WS2 doped to 10^19 cm⁻³ with tantalum and grown at 900 °C with the anion chemical potential a fraction 0 of the way from the anion-poor to the anion-rich limit was studied in HSE06 defect energies in mass action, where its common logarithm of the number of holes per cubic centimeter equals 17.75 and its chemical potential excess over saturation equals -0.923 eV.